DFT results

Task: estimate the HSE06 hybrid DFT result for Cr3N2 (No. 166).
Answer: lowest zone-centre optic mode frequency (negative when imaginary) 152.5 cm-1

Q: What does r2SCAN+SOC give for CsH2SI (No. 51)?
A: The average volume per atom is 35.3 Å³/atom.

Task: estimate the HSE06 hybrid DFT result for Pb3Hg2ZnS6 (No. 156).
Answer: computed direct gap E_g,dir 1.285 eV

Q: What does MACE-MPA-0+D3(BJ) (machine-learned potential) give for rhombohedral diantimony tritelluride (-0.8% uniaxial strain along [1-100])?
A: The lowest zone-centre optic mode frequency (negative when imaginary) is 55.58 cm-1.